At the DFT (PBE) level, Sn2SSe (space group R-3m) (-1% biaxial strain in the (10-10) plane) shows a volume of 26.1 Å³/atom.